{"compound": "AlGa3P4", "space_group": "P-43m", "method": "revPBE+D3", "remark": "doubtful: it includes the strain energy of another functional's geometry", "energy of mixing from AlP and GaP in the F-43m structure [meV/atom]": 1.520}